Calculated properties

wurtzite ZnO (space group P6₃mc), Au incorporated on the Zn sublattice, in its lowest form at each charge
functional: hybrid DFT (HSE06)
remark: not checked against measurements
(0/+) level relative to the valence band maximum: 1.05 eV
∂(ε(+1/0) − E_VBM)/∂P: -31 meV/GPa
rate of change with pressure of E_C − E_T for the (+1/0) level: 47 meV/GPa

β-Si3N4(0001) with 6.0 NH2 and 6.0 NH per nm², etch step (*N)2(*NH)Si(CH3) + HF(g) → (*N)2(*NH)SiF + CH4(g) (HF replacing CH3), 1.50 nm² cell
functional: rev-vdW-DF2//r2SCAN+rVV10
remark: not checked against measurements
adsorption energy of the pre-reaction complex (negative if exothermic): -0.74 eV
reaction energy ΔE_r (free reactants → free products): -1.70 eV
ΔE_rxn from isolated reactants to adsorbed products (before desorption): -1.83 eV
E_des of the gaseous product: 0.13 eV

hydroxylated anatase TiO₂(001) with 4.7 terminal OH/nm², reaction O-TiF3* + H2O → O-TiF2(OH)* + HF (co-reactant's ligand exchange; following O-H* + TiF4 → O-TiF3* + HF; the grafted Ti is bonded to one O and one OH of the surface), 1.28 nm² cell
functional: HSE06-D3(BJ)//r2SCAN+rVV10
remark: r2SCAN+rVV10 missed its lab check on barriers
ΔE‡ (from the adsorbed state): 0.81 eV
transition-state energy relative to the separated reactants: 0.18 eV
barrier for the back reaction of the adsorbed products: 0.13 eV
max(E_j − E_i) over all states i and later states j of the reaction path, including the desorbed state: 1.05 eV

amorphous In-Ga-Zn oxide (In:Ga:Zn = 3:2:1), In atom (bonded to 6 O; 3.50 Å from the defect) at an O vacancy (charge 0; the missing O was bonded to 2 In and 2 Ga; nearest metals Ga at 1.7 Å, Ga at 1.8 Å, In at 2.0 Å, In at 2.4 Å and In at 3.5 Å)
functional: LAK on r2SCAN geometries
remark: such values missed their lab check, which had only other elements; a learned potential made the glass; includes a lasting rearrangement of the glass
C_Q(¹¹⁵In): 160 MHz

aqueous cleavage of the Si-O bond of SiF-O at a corner of the prism Si6O9, on the edge between its two triangles, whose other corners bear H (a cluster model of SiO2) by F⁻, 3 further explicit waters, etchant at 1 mol/L, associative path
functional: PBE0-D3(BJ)/SMD//B3LYP-D4
remark: this method missed its lab check; the change with temperature is unreliable
common logarithm of the transition-state theory (TST) rate per bond per second in 1 molar etchant at 80 °C: 2.7

C (space group Fd-3m), substitutional Fe, charge +1, spin 1/2, about D2d symmetry, nucleus: C with 4 C at 1.51 to 1.55 Å, 2.56 Å from the atom with the most spin, mean of 8 alike
functional: hybrid DFT (HSE06)
principal ¹³C hyperfine coupling constant of smallest magnitude: 3.57 MHz
¹³C hyperfine tensor eigenvalue with the second-largest absolute value: 3.74 MHz
¹³C hyperfine tensor eigenvalue with the largest absolute value: 7.77 MHz
core spin-polarisation contribution to the ¹³C Fermi contact term: -0.25 MHz

gaseous SnCl2(OMe2), name: dichloro(dimethyl ether)tin
functional: G0W0@ωB97X-D3(BJ)//ωB97X-D3(BJ)
remark: not checked against measurements
BE of occupied level 8 (levels counted from the highest, degeneracies grouped): 13.6 eV
BE of occupied level 9 (levels counted from the highest, degeneracies grouped): 14.7 eV
BE of occupied level 10 (levels counted from the highest, degeneracies grouped): 15.2 eV
BE of occupied level 11 (levels counted from the highest, degeneracies grouped): 15.3 eV
BE of occupied level 12 (levels counted from the highest, degeneracies grouped): 17.4 eV
BE of occupied level 13 (levels counted from the highest, degeneracies grouped): 17.5 eV

V_O + N near the interface of a-Al₂O₃ on a-InGaZnO₄, 2.0 Å into the amorphous Al2O3 from interface 1
functional: TASK
remark: one site in one model; a metastable level in HSE06; the defect moves or rebonds away from this site; includes a wider rearrangement of the stack; an unsure charge correction; the same calculation in HSE06 missed its lab check
ε(+4/+3) − E_VBM, a-InGaZnO₄: 1.14 eV

wurtzite GaN (space group P6₃mc), complex of Cd incorporated on the Ga sublattice and F incorporated on the N sublattice, charge -1
functional: DFT (r2SCAN)
remark: such values missed their lab check
N 1s E_B(defective) − E_B(pristine) in the initial-state picture for an atom 3.7 Å from the defect centre: -0.63 eV

clean Si(001)-(2×1), reaction SnH4(g) → SnH3* + H* (dissociative adsorption) at the two atoms of one dimer (bare Si and bare Si), 2.36 nm² cell
functional: r2SCAN+rVV10
remark: this method missed its lab check on barriers; a barrierless path may exist
ΔE‡ (from the adsorbed state): 0.05 eV
ΔE‡_overall, largest rise from any state to a subsequent one: 0.05 eV

In₂O₃ in the amorphous phase, O atom (bonded to 4 In at 2.10 to 2.39 Å), defect-free, quenched sample 5
functional: HSE06 on r2SCAN geometries
remark: such values missed their lab check; a learned potential made the glass
electric quadrupole coupling constant C_Q of the O-17 nucleus: 2.28 MHz

a-GaZnO (Ga:Zn = 1:2), O atom (bonded to 3 Ga and 1 Zn at 1.87 to 2.23 Å), defect-free, quenched sample 6
functional: HSE06 on r2SCAN geometries
remark: such values missed their lab check; a learned potential made the glass
electric quadrupole coupling constant C_Q of the O-17 nucleus: 3.72 MHz

clean W(110), N atom (bonded to C and N, and to 2 W of the surface) of intact adsorbed benzotriazole, coverage 0.88 per nm²
functional: RPBE ΔSCF on r2SCAN+rVV10 geometries
remark: its lab check passed, but had no case like this
N 1s core-level binding energy relative to E_F (calibrated against one experimental peak): 399.60 eV

gas-phase dissociative electron attachment e⁻ + Ru(MeCp)H → RuH + MeCp⁻
functional: CCSD(T)//ωB97X-D3(BJ)
remark: not checked against measurements; some of this molecule's thresholds have a large triples correction
thermodynamic energy threshold E_thr at 0 K: 2.45 eV

gas-phase formation of TiH₄ and BH₂F from TiH₃F and BH₃ via ligand exchange
functional: collision-limit rate theory on PBE0-D3(BJ)//ωB97X-D3(BJ)
remark: not checked against measurements; no saddle was found, and the real rate may be far lower; the pair may be trapped as a complex
log10 k_∞ at 100 °C (upper limit, k_∞ in cm³ molecule⁻¹ s⁻¹): -22.7
log10 k_∞ at 200 °C (upper limit, k_∞ in cm³ molecule⁻¹ s⁻¹): -19.8
log10 k_∞ at 300 °C (upper limit, k_∞ in cm³ molecule⁻¹ s⁻¹): -18.0
log10 k_∞ at 400 °C (upper limit, k_∞ in cm³ molecule⁻¹ s⁻¹): -16.6

(101) surface of α-cristobalite SiO₂ with 4.9 F/nm², ligand transfer F* + SnCl4 → Cl* + SnFCl3, which hands Cl to a top Si atom (originally bonded to 3 O and 1 F), 1.63 nm² cell
functional: HSE06-D3(BJ)//r2SCAN+rVV10
remark: not checked against measurements
adsorption energy of the unreacted molecule (negative = exothermic): -0.45 eV
reaction energy ΔE = E(separated products) − E(separated reactants): 0.85 eV
energy of reaction from the isolated reactants to the adsorbed products, without desorption: 0.37 eV
energy to desorb the gaseous product: 0.48 eV

NiSi₂ (space group Fm-3m), Li solute, rich limits set by the pure elements or spontaneous vacancies, ignoring other compounds
functional: RPBE on r2SCAN geometries
remark: the same calculation in r2SCAN missed its lab check; may not be converged with the cell's size; this route is in doubt
activation energy for Si-vacancy-mediated diffusion at equilibrium under Ni-rich conditions, referenced to the most stable site: 1.61 eV
activation energy for Si-vacancy-mediated diffusion at equilibrium under Si-rich conditions, referenced to the most stable site: 2.08 eV

clean Si₀.₅Ge₀.₅(100)-p(2×2) with buckled dimers, C atom (bonded to 3 H and Si; one of 6 alike) of intact adsorbed SiMe3(NHSiMe3), coverage 0.82 per nm²
functional: PBEsol ΔSCF on r2SCAN+rVV10 geometries
remark: its lab check passed, but had no case like this; one random arrangement of the alloy
C 1s binding energy (referenced to the vacuum level of the adsorbate-free surface, calibrated to one measured line): 289.69 eV

amorphous In-Ga-Zn oxide (In:Ga:Zn = 2:1:3), Zn atom (bonded to 4 O at 1.88 to 2.03 Å), defect-free, quenched sample 4
functional: DFT (r2SCAN)
remark: such values missed their lab check; a learned potential made the glass
nuclear quadrupole coupling constant C_Q of ⁶⁷Zn: -23.2 MHz
EFG asymmetry parameter η: 0.12

Nb (space group Im-3m), Ru on Nb's site at the 1/2⟨111⟩ screw dislocation, Burgers vector 1/2⟨111⟩, line along ⟨111⟩, one defect per 8.5 Å of line
functional: DFT-PBEsol
d_NN(Ru) at the dislocation core: 2.70 Å
q_Löwdin(Ru) at the dislocation core: 0.15 e
separation between the most favourable binding site and the centre of the dislocation core: 8.9 Å
excess Voronoi volume of the lowest-energy site, evaluated in the undecorated dislocation core: -0.6 %

a-In–Ga–Zn–O with cation ratio In:Ga:Zn = 2:1:2, O atom (neighbours Ga at 1.86 Å (which has 5 O), In at 2.13 Å (5 O), In at 2.17 Å (6 O)), defect-free, quenched sample 5, 1 eV broadening, energy scale calibrated to ZnO's measured peak
functional: LAK with a full core hole on r2SCAN geometries
remark: such values missed their lab check; a learned potential made the glass
X-ray absorption onset E_onset at the O K edge (0.25 Mb criterion): 531.38 eV
center of gravity of the O K-edge absorption from 528 to 548 eV: 538.39 eV
O K-edge NEXAFS peak position (1st of 2): 532.9 eV
energy of the 2nd of 2 peaks in the O K-edge XANES: 538.3 eV

wurtzite AlN, complex of B incorporated on the Al sublattice and a native N interstitial, charge +1, spin 1, about Cs symmetry, nucleus: Al with 4 N at 1.84 to 2.02 Å, 2.02 Å from the atom with the most spin
functional: hybrid DFT (HSE06)
remark: the ground state is unsure; the isotropic part lacks core polarization
isotropic hyperfine parameter a for ²⁷Al: 2.67 MHz
²⁷Al dipolar hyperfine coupling b (A_∥ = a_iso + 2b): 2.22 MHz

reaction AlH3(N(CH3)3)* → AlH2(N(CH3)3)* + H* on Al/Cu-terminated η2-CuAl(001) (axes b < c < a)
functional: harmonic transition-state theory on r2SCAN+rVV10//rev-vdW-DF2
remark: the same calculation in rev-vdW-DF2 missed its lab check on barriers
lg(k_fwd/s⁻¹) at 200 °C: 6.0
lg(k_fwd/s⁻¹) at 300 °C: 7.3
lg(k_fwd/s⁻¹) at 400 °C: 8.2
log10 of the reverse rate constant in s⁻¹ at 300 °C, per site at unit coverages: 10.4
log10 γ at 300 °C, γ = reaction probability per gas-surface collision: 0.0

bilayer of GaSe-type GaInTe2 (Te-Ga-In-Te from the bottom) with its upper layer shifted 5/12 of the cell's long diagonal from AbbA AbbA stacking, sites lettered from the bottom, anions in capitals, AbbA BccB is at 1/3
functional: r2SCAN+rVV10
remark: not checked against measurements
energy difference ΔE from the AbbA BccB stacking order: 11.97 meV per unit cell
vdW gap d_vdW (atomic plane to atomic plane): 3.539 Å
change in electrostatic potential from the bottom vacuum to the top vacuum: -260.7 mV